Simulation summary

Crystal, Space group, Functional, V/N [Å³ per atom]
Al₃Cu₂ZnZr₂Sc, Amm2, HSEsol, 17